Computed values

platinum silicide Pt<sub>2</sub>Si (I4/mmm), neutral hydrogen interstitial defect, 24-atom cell, Si-rich growth conditions by PBEsol -> formation energy 1.1 eV
silver indium bismuth oxide Ag<sub>3</sub>In<sub>2</sub>BiO<sub>6</sub> (C2/m), neutral oxygen-site vacancy (site 2 of 2), 36-site supercell, all Δμ = 0 relative to the elemental phases by PBEsol -> formation energy 3.3 eV
hafnium tin oxide HfSn<sub>3</sub>O<sub>8</sub> (Pmmm), neutral tin-site vacancy (site 3 of 3), 24-site supercell, all Δμ = 0 relative to the elemental phases by PBEsol -> formation energy 12.6 eV
cubic BAs (F-43m), neutral As-on-B antisite, 54-atom cell, B-rich by PET-MAD-S 1.6 (machine-learned potential) -> formation energy 2.3 eV
S<sub>3</sub>SeSnTi (P3m1), neutral antisite tin on the titanium sublattice, 24-site supercell, all Δμ = 0 relative to the elemental phases by PBE+D3(BJ) -> formation energy 2.9 eV
Mo3ReS6Se2 (Cm), V_{Mo}^{0} defect (site 2 of 3), relative to the pure elements, supercell of 24 atoms by r²SCAN+D3(BJ) -> formation energy 5.8 eV
ordered AlP<sub>0.75</sub>As<sub>0.25</sub> (Amm2), neutral phosphorus-site vacancy (site 2 of 2), 32-site supercell, all Δμ = 0 relative to the elemental phases by r2SCAN -> formation energy 4.6 eV
cubic ZrO2 (Fm-3m), neutral Li interstitial, 24-atom cell, Zr-rich by PET-OMat-S+D3(BJ) (machine-learned potential) -> formation energy 0.8 eV